Computed values

r2SCAN meta-GGA predicts that a dilute Ag solute in La2Al2B9 (space group I4/mmm) has an enthalpy of solution of Ag substituting for Al of -0.61 eV, an enthalpy of solution of Ag substituting for Al at the solubility limit of -0.12 eV and a misfit volume of substitutional silver on the aluminum sublattice of 0.3 Å^3.